First-principles data

RPBE//rev-vdW-DF2 run on the reaction CHCHCC(C)O* → CCHCC(C)O* + H* on Ir(211) finished: reaction barrier measured from the adsorbed reactant = 0.91 eV
PBE0-D3(BJ) run on gaseous SnCl2(NH2Me) finished: μ = 5.79 D, energy of the highest occupied molecular orbital = -7.12 eV, calculated H-L gap = 5.81 eV, zero-point correction = 182.5 kJ mol⁻¹, entropy at 298 K and standard pressure = 396 J/(mol K), strongest IR band position (harmonic) = 307 1/cm
ωB97X-D3(BJ) run on gaseous ZnI2⁻, doublet, anion of: zinc diiodide finished: mode 1 harmonic frequency (3 modes sorted low to high) = 49 1/cm, mode 2 harmonic frequency (3 modes sorted low to high) = 164 1/cm, mode 3 harmonic frequency (3 modes sorted low to high) = 204 1/cm
r²SCAN molecular dynamics run on α-cristobalite SiO2(101) with 4.9 single silanols per nm², recoil ejection of O from the surface, kick along the outward normal to the O atom, which has 2 O-Si bonds to the surface and lies 1.50 Å below the highest atom, 1.63 nm² cell at 0 K, one trajectory after a recoil of 12.07 eV finished: potential energy change at 74.07 fs = 10.44 eV, potential energy change at 98.07 fs = 9.58 eV